DFT results

Ru(0001), with a quarter layer of O in hcp hollows (2×2), surface Ru atom (bonded to 9 Ru; 1.2 Å below the surface's top heavy atom; one of 4 alike) | r²SCAN on r²SCAN+rVV10 geometries | ground-state Bader charge of Ru 0.00 e | Bader charge on Ru in the core-hole state, including the charge of the hole -0.28 e